Simulation summary

Compound & Symmetry & System & Functional & Remark & Result \\
\hline
AgCd2AlSe4 & I-42m & - & DFT (r2SCAN) & - & CBM effective mass 0.13 m₀ \\
Na2CdSTe & P3m1 & +2.25% shear strain between [1-100] and [0001] & SOGGA & - & energy relative to the unstrained structure 0.647 meV/atom; stress in shear 0.366 GPa \\
Cd3BeSeTe3 & Pmm2 & - & r²SCAN-L & - & E$_{f}$ -0.53 eV atom⁻¹ \\
Ag$_{2}$BGaSSe$_{3}$ & P1 & (001) plane strained biaxially by +2% & PBEsol+D3(BJ) & - & energy relative to the unstrained structure 3.097 meV/atom; average in-plane stress (tensile positive) 1.257 GPa \\
HfNbRh$_{6}$ & P4/mmm & - & BEEF-vdW & - & E$_{f}$ -0.65 eV atom⁻¹ \\
S$_{2}$SbSc & C2/c & - & DFT (PBEsol) & - & E$_{f}$ -1.21 eV atom⁻¹ \\
OSSb & I4/mmm & - & mBEEF & - & V/N 17.5 Å^3/atom \\
Mg$_{4}$Se$_{3}$Te & Cm & - & PET-MAD-S 1.6 (machine-learned potential) & - & bulk elastic modulus 44 GPa \\
Ba$_{2}$RuSe$_{6}$Sr & R$\bar{3}$ & - & MACE-MPA-0 (machine-learned potential) & - & stiffness matrix element C11 70.99 GPa; stiffness matrix element C12 43.89 GPa; stiffness matrix element C13 25.89 GPa; stiffness matrix element C33 34.06 GPa; stiffness matrix element C44 7.79 GPa \\
Al$_{7}$As$_{6}$P & R3m & - & PET-OMat-S (machine-learned potential) & - & Hill shear modulus 40.89 GPa; E$_{Hill}$ 102.5 GPa; stiffness matrix element C11 131.1 GPa; stiffness matrix element C12 42.25 GPa; stiffness matrix element C13 34.00 GPa; stiffness matrix element C33 139.8 GPa \\
CsAcS2 & P63/mmc & - & DFT (r2SCAN) & without LO-TO splitting & ω$_{max}$(Γ) 249 cm-1 \\
GaInNiZr$_{6}$ & P$\bar{6}$ & - & DFT (r2SCAN) & - & density 7.020 g/cm³; average nearest-neighbor distance ⟨d$_{NN}$⟩ 2.782 angstrom; lattice constant a 7.958 angstrom; lattice parameter c 3.410 angstrom; average distance d$_{avg}$ from In to the 11 nearest atoms 3.118 angstrom; average distance d$_{avg}$ from Ga to the 11 nearest atoms 3.021 angstrom \\
Cu$_{6}$Ge$_{2}$S & P$\bar{6}$2m & using the Pd$_{6}$Ge$_{2}$S cell parameters & MS-PBEl & - & mean density of states in a window of roughly ±0.2 eV centred on E$_{F}$ 0.349 states/eV per atom \\
F$_{6}$NiRbSb & P3 & - & hybrid DFT (HSE06) & - & lowest ω$_{opt}$(Γ) (< 0 if imaginary) 72.85 cm-1 \\
SnSi7 & R3 & +4.5% biaxial strain in the (0001) plane & DFT (LDA) & - & energy relative to the unstrained structure 33.56 meV/atom; average in-plane stress (tensile positive) 5.827 GPa \\
PPbSr & P4/nmm & - & hybrid DFT (HSE06) & - & mean density of states in a window of roughly ±0.2 eV centred on E$_{F}$ 0.228 states/eV per atom; Hill shear modulus 23.71 GPa; E$_{Hill}$ 59.63 GPa; stiffness matrix element C11 69.36 GPa; stiffness matrix element C12 43.89 GPa; stiffness matrix element C13 14.61 GPa \\